We ran HISS on cubic intermetallic TiFeCoGa in F-43m, #216 and found that its theoretical smallest direct gap is 1.502 eV.
We ran rev-vdW-DF2 on a sheet of rhombohedral AgSCO3F3 in R-3, #148 (2 layers) and found that its theoretical smallest direct gap is 3.328 eV.
When the (010) surface of CsRb2LaF6 in C2/m (7.0 Å film) is calculated with HSE06, the theoretical smallest direct gap is 6.833 eV.
We ran HSE06@PBE on monoclinic aluminum niobate and found that its theoretical smallest direct gap is 5.786 eV.
When the tetragonal Fr2VOF5(100) surface in I4mm, #107 (12.7 Å film) is calculated with HISS+SOC, the theoretical smallest direct gap is 5.509 eV.
We ran HISS on a (100) film of InGaN2 (about 8 Å thick ({11-20} on the underlying hexagonal axes), with Sc for the outermost In) and found that its theoretical smallest direct gap is 2.967 eV.
We ran rVV10 on a sheet of triclinic Si2Te2I in P-1, #2 (1 layer) and found that its theoretical smallest direct gap is 1.567 eV.
When the (100) surface of BeZn4S5 in I-4m2 (5.6 Å film) is calculated with HSE06, the theoretical smallest direct gap is 3.683 eV.
When the (100) surface of MgGa2GeN4 in I-42m (9.2 Å film) is calculated with r2SCAN+SOC, the theoretical smallest direct gap is 0.336 eV.
We ran PBEsol on the (110) surface plane of tetragonal HgSb2 (mercury antimonide) in I4_1/amd, #141 (8.2 Å film) and found that its theoretical smallest direct gap is 0.590 eV.
We ran r2SCAN on the (100) surface of KNa4I5 in Immm (6.9 Å film) and found that its theoretical smallest direct gap is 3.618 eV.
We ran HISS+SOC on the (100) surface plane of tetragonal Cs2CuAuBr6 (cesium copper gold bromide) in I4/mmm, #139 (15.1 Å film) and found that its theoretical smallest direct gap is 2.013 eV.
When the (100) surface of CdZn4Te5 in I-4 (4.9 Å film) is calculated with PBEsol, the theoretical smallest direct gap is 1.892 eV.
We ran r2SCAN on the (110) surface plane of monoclinic ScAgF4 (scandium silver fluoride) in P2_1/c, #14 (9.7 Å film) and found that its theoretical smallest direct gap is 2.787 eV.
We ran HISS on a sheet of orthorhombic In3GaSe3S in Pmc2_1, #26 (1 layer) and found that its theoretical smallest direct gap is 2.860 eV.
When the (001) surface plane of monoclinic BaScAuTe3 (barium scandium gold telluride) in P2_1/m, #11 (9.6 Å film) is calculated with HSEsol, the theoretical smallest direct gap is 1.378 eV.